{"compound": "orthorhombic F9OPS", "space_group": "No. 62", "method": "HSE", "computed least direct gap [eV]": 7.31}